amorphous indium gallium oxide with an atomic In:Ga ratio of 1:2, Ga atom (bonded to 5 O; 2.52 Å from the defect) at an O vacancy (charge +2; the missing O was bonded to 3 In and 1 Ga; nearest metals In at 2.3 Å, In at 2.3 Å, Ga at 2.5 Å, In at 2.9 Å and Ga at 3.6 Å) | HSE06 on r2SCAN geometries (remark: such values missed their lab check; a learned potential made the glass; includes a lasting rearrangement of the glass; the sign means little, as η is near 1) | quadrupole coupling C_Q of ⁷¹Ga: -11.5 MHz
amorphous In-Ga oxide (In:Ga = 1:5), Ga atom (bonded to 4 O; 3.79 Å from the defect) at an O vacancy (charge +2; the missing O was bonded to 3 Ga; nearest metals Ga at 1.8 Å, Ga at 2.0 Å, Ga at 2.3 Å, Ga at 2.5 Å and Ga at 3.2 Å) | HSE06 on r2SCAN geometries (remark: such values missed their lab check; a learned potential made the glass; includes a lasting rearrangement of the glass) | quadrupole coupling C_Q of ⁷¹Ga: 15.3 MHz
amorphous gallium zinc oxide with an atomic Ga:Zn ratio of 1:1, Ga atom (bonded to 4 O; 2.98 Å from the defect) at an O vacancy (charge 0; the missing O was bonded to 2 Ga and 1 Zn; nearest metals Zn at 1.4 Å, Ga at 1.7 Å, Ga at 3.0 Å, Ga at 3.1 Å and Ga at 3.4 Å) | HSE06 on r2SCAN geometries (remark: such values missed their lab check; a learned potential made the glass; the sign means little, as η is near 1) | quadrupole coupling C_Q of ⁷¹Ga: 15.0 MHz
amorphous gallium zinc oxide with an atomic Ga:Zn ratio of 5:1, Ga atom (bonded to 4 O; 3.36 Å from the defect) at interstitial H (charge -1; as a hydroxyl; nearest metals Ga at 2.2 Å, Zn at 2.5 Å, Ga at 2.5 Å, Ga at 2.7 Å and Ga at 3.1 Å) | LAK on r2SCAN geometries (remark: such values missed their lab check; a learned potential made the glass; metals trap two of the electrons; includes a lasting rearrangement of the glass) | quadrupole coupling C_Q of ⁷¹Ga: 8.6 MHz